{"formula": "WLu2O6", "sg": "P2/c, no. 13", "xc": "DFT-r2SCAN", "c_v at 298 K [J/g·K]": 0.270}
{"formula": "Tutton's salt Cs2Mn(SO4)2·6H2O", "xc": "r²SCAN+U", "root-mean-square displacement of cesium atoms along a at 298 K [Å]": 0.169, "rms displacement u_rms of Cs along [010] at T = 298 K [Å]": 0.168, "u_rms of Cs along c at 298 K [Å]": 0.169, "root-mean-square displacement of manganese atoms along a at 298 K [Å]": 0.143, "rms displacement u_rms of Mn along [010] at T = 298 K [Å]": 0.142, "u_rms of Mn along c at 298 K [Å]": 0.134}
{"formula": "V2O5", "sg": "C2/m, no. 12", "case": "p-type transport", "xc": "r²SCAN + SOC", "highest power factor normalised by the relaxation time at 300 K [×10¹⁰ W/(m K² s)]": 24, "highest power factor normalised by the relaxation time at 600 K [×10¹⁰ W/(m K² s)]": 39, "highest power factor normalised by the relaxation time at 900 K [×10¹⁰ W/(m K² s)]": 47}
{"formula": "FeAsP", "sg": "Pmn21", "case": "at 600 K", "xc": "DFT-r2SCAN", "κ_lat (a axis) [W m-1 K-1]": 21, "lattice contribution to the b-axis thermal conductivity [W m-1 K-1]": 13, "lattice thermal conductivity along [001] [W m-1 K-1]": 17}
{"formula": "V2Sc2O7", "sg": "P-1, no. 2", "xc": "r²SCAN+U", "μ_0M [T]": 0.17}
{"formula": "double perovskite WZnSr2O6", "sg": "P2_1/c, no. 14", "case": "for T = 600 K", "xc": "DFT-r2SCAN", "median mean free path of heat carriers [nm]": 3.0, "median v_g of heat-carrying phonons [km/s]": 2.4, "median τ_ph (heat carriers) [ps]": 1.4}
{"formula": "Ir3YB2", "sg": "P6/mmm, no. 191", "xc": "DFT-r2SCAN", "dν/dP of the highest-wavenumber mode [cm-1/GPa]": 5.4, "Grüneisen parameter γ_i of the highest-wavenumber mode": 2.20, "γ_min for phonon modes with ω ≥ 50 cm-1": -0.4, "B [GPa]": 262}
{"formula": "RhMnBaO6", "sg": "P312, no. 149", "xc": "DFT-r2SCAN", "per-axis rms displacement of Ba atoms from equilibrium at 298 K [Å]": 0.098, "per-axis rms displacement of Mn atoms from equilibrium at 298 K [Å]": 0.075, "per-axis rms displacement of Rh atoms from equilibrium at 298 K [Å]": 0.071, "per-axis rms displacement of O atoms from equilibrium at 298 K [Å]": 0.099}
{"formula": "6R-CaSi2", "sg": "R-3m, no. 166", "xc": "DFT-r2SCAN", "maximum phonon frequency [1/cm]": 449, "mean vibrational frequency [1/cm]": 246, "θ_D (from mean phonon frequency) [K]": 472, "max. phononic bandgap width [1/cm]": 58, "zero-point energy (ZPE) [meV/atom]": 45.7, "c_v at 298 K [J/g·K]": 0.682}
{"formula": "CuDyS2", "sg": "Pnma, no. 62", "case": "for T = 300 K", "xc": "DFT-r2SCAN", "κ_ph [W m-1 K-1]": 2.1, "κ_L (isotopically pure) [W m-1 K-1]": 2.1, "phonon thermal conductivity κ_ph in grains of size 100 nm [W m-1 K-1]": 1.4, "phonon thermal diffusivity [mm²/s]": 1.1, "C_V [MJ/(m³ K)]": 1.87, "anharmonic linewidth/frequency (heat-capacity-weighted, %)": 4.8}
{"formula": "AlInSe3", "sg": "Cmc2_1, no. 36", "case": "for T = 600 K", "xc": "r²SCAN+rVV10", "median mean free path of heat carriers [nm]": 31, "median v_g of heat-carrying phonons [km/s]": 2.0, "median τ_ph (heat carriers) [ps]": 12}
{"formula": "pseudowollastonite-type BaGeO3", "sg": "C2/c", "case": "at 300 K", "xc": "DFT-r2SCAN", "ω at 50% κ_ph accumulation [1/cm]": 41, "ω at 90% κ_ph accumulation [1/cm]": 112}
{"formula": "CrCaO4", "sg": "Cmcm, no. 63", "xc": "DFT-r2SCAN", "ω_LO,max [1/cm]": 1026}
{"formula": "Al2CoSi2", "sg": "C2/m, no. 12", "xc": "DFT-r2SCAN", "per-axis rms displacement of Co atoms from equilibrium at 298 K [Å]": 0.066, "per-axis rms displacement of Al atoms from equilibrium at 298 K [Å]": 0.084, "per-axis rms displacement of Si atoms from equilibrium at 298 K [Å]": 0.075}
{"formula": "ordered Hg0.125Cd0.875Te", "sg": "F-43m, no. 216", "case": "Te 3d level, reference: NiTe2, in space group 164", "xc": "DFT-r2SCAN", "binding energy below the valence band edge [eV]": 572.07, "XPS chemical shift [eV]": -0.55, "core-level shift excluding final-state screening [eV]": -1.41, "screening contribution to the core-level shift [eV]": 0.85}
{"formula": "ThPtSn", "sg": "F-43m", "xc": "DFT-r2SCAN", "elastic stiffness constant C11 [GPa]": 198, "elastic stiffness constant C12 [GPa]": 76.9, "elastic stiffness constant C44 [GPa]": 38.0}